{"compound": "In-Ga-Zn oxide (amorphous, 1:1:2 metal atomic ratio)", "system": "Zn atom (bonded to 4 O at 1.88 to 2.39 Å), melt-quench model no. 7, without defects", "method": "DFT (r2SCAN)", "remark": "such values missed their lab check; a learned potential made the glass", "quadrupole coupling C_Q of ⁶⁷Zn [MHz]": 55.0, "field-gradient asymmetry η": 0.30}
{"compound": "amorphous ternary oxide containing gallium and zinc in a mole ratio of 1 to 2", "system": "Zn atom (bonded to 4 O at 1.90 to 2.04 Å), melt-quench model no. 3, without defects", "method": "DFT (r2SCAN)", "remark": "such values missed their lab check; a learned potential made the glass", "quadrupole coupling C_Q of ⁶⁷Zn [MHz]": -14.7, "field-gradient asymmetry η": 0.61}
{"compound": "amorphous ternary oxide containing indium and zinc in a mole ratio of 1 to 3", "system": "Zn atom (bonded to 5 O; 2.73 Å from the defect) at an O vacancy with one H 2.2 Å away (charge -1; as H on metal; the missing O was bonded to 1 In and 3 Zn; the metals nearest to the vacant site are Zn at 1.6 Å, In at 1.9 Å, Zn at 2.1 Å, Zn at 2.2 Å and Zn at 3.2 Å)", "method": "LAK on r2SCAN geometries", "remark": "such values missed their lab check; a learned potential made the glass; the structure isn't a minimum in HSE06; it may ionize in a larger cell; metals trap two of the electrons, and in HSE06 such forms are almost never as stable as charge +1", "quadrupole coupling C_Q of ⁶⁷Zn [MHz]": 12.4}
{"compound": "amorphous ternary oxide containing indium and zinc in a mole ratio of 1 to 2", "system": "Zn atom (bonded to 4 O and 1 H; to 4 O without the defect; 1.79 Å from the defect) at interstitial H (charge -1; as H on metal; nearest metals Zn at 1.6 Å, Zn at 1.8 Å, Zn at 2.5 Å, In at 2.9 Å and Zn at 3.3 Å)", "method": "HSE06 on r2SCAN geometries", "remark": "such values missed their lab check; a learned potential made the glass; usually not the lowest form at this charge", "quadrupole coupling C_Q of ⁶⁷Zn [MHz]": 20.1}